VW3O8 in Immm; LDA; net moment 0.05 μB/atom
AgCuHgGeS4 in I-4, uniaxially strained by -3% along [100]; HSE06; computed band gap 1.15 eV
Co in Pm-3n; PBEsol; net moment 1.66 μB/atom; vs measured: Co (P63/mmc): saturation moment per atom = 1.716 μB (extrapolated to 0 K)
Ti6MnCo in I4/mmm; rMS-RPBEl (remark: doubtful: it includes the strain energy of another functional's geometry); energy of formation -0.15 eV/atom